Calculated properties

According to r²SCAN, the (130) surface plane of orthorhombic Li₃Sr₂Ge₅ (Ibam, orthorhombic) has a surface energy of 0.63 J m⁻².
According to r²SCAN, the (0001) surface plane of hexagonal Y₅Ge₃ (P6₃/mcm, hexagonal) has a surface energy of 1.19 J m⁻².
At the r2SCAN+rVV10 level, PbSnSe2 (R-3m) shows a calculated density of 7.20 g/cm^3, an E_compound − E_competing phases of 26 meV/atom, a cohesive energy of 3.54 eV atom⁻¹ and an electronic density of states at the Fermi level N(EF) of 0.00 per eV per atom.
According to r²SCAN, orthorhombic Y₃Co₂Ga₉ (Immm, orthorhombic) has an average energy of a set of vacancies of 1.06 eV.
According to r²SCAN, orthorhombic Pd₃Cu₃Ga₂ (Pmmm, orthorhombic) has a heat of formation of -0.37 eV atom⁻¹.
According to the study of a defect (r2SCAN, against HSE06's band edges), a Mo atom occupying a Cu lattice site in monoclinic Cu₂HgGeSeS₃ (Cm, monoclinic) has a defect formation energy for a midgap Fermi level, minimized over the allowed atomic chemical potentials of 2.82 eV.
According to r²SCAN, the (311) surface plane of C54 TiGe₂ (Fddd, orthorhombic) has an electron work function of 4.32 eV.
According to r²SCAN, SrAg2SnS4 (I222) has a bulk modulus B0 of 42 GPa.
At the r²SCAN level, the (100) surface plane of half-Heusler MgPdSb shows a surface energy of 1.03 J m⁻².
According to r²SCAN, the (105) surface plane of tetragonal Mn₂Pd₃ (I4/mmm, tetragonal) has an electron work function of 4.60 eV.
At the LDA level, rhombohedral TaV₂C₂ (R3̄m, rhombohedral) shows a magnetization M of 0.00 μ_B/atom.
At the RPBE level, the (112) surface plane of tetragonal La₂ZnSnBi₃ (P4̄m2, tetragonal) (remark: on (112), N next to La, H to La and Zn) shows an activation barrier Ea for dissociating gaseous NH₃ on the surface, calculated with the RPBE functional of 0.44 eV, an activation barrier Ea for NH₃(ads) dissociation calculated with the RPBE functional of 1.16 eV, a RPBE transition-state energy for NH₃ dissociation of 0.436 eV and a DFT-RPBE energy of side-by-side NH₃ dissociation products of -0.42 eV.
According to r2SCAN+rVV10, hexagonal La₃NbSb₅ (P6₃/mcm, hexagonal) has a magnetization M of 0.00 μ_B/atom.
According to r²SCAN, a neutral O vacancy in Sc3InO2 (Pmmn) (O-rich) has an E_form of 6.44 eV.
At the r2SCAN+rVV10 level, tetragonal Cs₄TlBr₆ (P4/mnc, tetragonal) (remark: the magnetic order is undecided) shows a maximum magnetic moment on an individual atom of 0.15 μB, a magnetization of 0.00 T and an energy advantage of parallel spin alignment over the best alternative arrangement of -2 meV per magnetic atom.
According to r2SCAN+U, quasi-harmonic to first order, Li2FeScO4 (I-4m2) has an average linear thermal expansion coefficient at room temperature (r2SCAN+U) of 15.9 10⁻⁶/K, a Grüneisen γ (r²SCAN+U, 300 K) of 1.66, a r2SCAN+U thermal pressure coefficient at room temperature of 5.56 MPa/K, an αa(300 K) from r2SCAN+U of 6.0 10⁻⁶/K, a coefficient of linear thermal expansion in the b direction at room temperature calculated with r2SCAN+U of 6.0 10⁻⁶/K and a coefficient of linear thermal expansion (CLTE) in the c direction at room temperature from r2SCAN with a Hubbard U correction of 35.6 10⁻⁶/K.
At the HSE level, SiBr2Cl2 (P21/c) shows a calculated bandgap energy of 5.91 eV.
According to r2SCAN+rVV10, against HSE06's band edges, an interstitial Mg atom in wurtzite InSb (P6₃mc, hexagonal) has an ionization energy of the deepest defect level, measured from the nearer band edge of 0.01 eV.
According to optB86b-vdW, tetragonal Y₄PtSe₃ (I4/mmm, tetragonal) has a magnetization M of 0.00 μ_B/atom.
According to r²SCAN, Sr2TeF2 (P-3m1) has a shear modulus μ of 26 GPa and a Young's modulus of 65 GPa.
According to the study of adsorption in HSE06 (starting from r2SCAN's structures), the (101̄) surface plane of monoclinic ordered Sr₀.₅Ca₀.₅O₂ (C2, monoclinic) has a HSE06-calculated fluorine adsorption energy ΔE_F of 0.70 eV.
At the r2SCAN+rVV10 level, monoclinic Pb₂₃Sn₈NbTe₃₂ (Cm, monoclinic) shows a heat of formation of -0.41 eV atom⁻¹.
According to r²SCAN, Zr2TiN3 (Immm) has a V/N of 11.3 Å³/atom.
According to r2SCAN, against HSE06's band edges, Ni on Al's site in Ga3AlN4 (Cm) has a donor ionisation energy (EC − ED) of 3.25 eV, an acceptor energy level EA measured from the top of the valence band of 2.26 eV and an ionization energy of the deepest defect level, measured from the nearer band edge of 1.46 eV.
According to r²SCAN, monoclinic FeGa₇Al₂₄N₃₂ (Cm, monoclinic) has a shear modulus μ of 125 GPa and a Young's modulus of 312 GPa.
According to HSE, triclinic Sc₇ZrB₂₄O₄₈ (P1, triclinic) has a calculated bandgap energy of 1.62 eV.
At the r²SCAN level, orthorhombic Y₃Ag₄Zn₄ (Immm, orthorhombic) shows a V/N of 20.2 Å³/atom.
At the r2SCAN+rVV10 level, the (110) surface plane of tetragonal Sc₄AuGa₃ (P4/mmm, tetragonal) shows a surface energy of 1.43 J m⁻².
According to HSE, Mg3TeSe2 (P-3m1) has a calculated bandgap energy of 1.19 eV.
According to r2SCAN+rVV10, monoclinic Ga₅As₃Te₃ (Cm, monoclinic) has a heat of formation of -0.38 eV atom⁻¹.
At the r2SCAN+rVV10 level, monoclinic CuSn₃Ge₈Te₁₂ (Cm, monoclinic) shows a calculated density of 6.13 g/cm^3, an E_compound − E_competing phases of 54 meV/atom, a cohesive energy of 3.28 eV atom⁻¹ and an electronic density of states at the Fermi level N(EF) of 0.26 per eV per atom.
At the r2SCAN+rVV10 level, orthorhombic CaZn₂ (Imma, orthorhombic) shows a magnetization M of 0.00 μ_B/atom.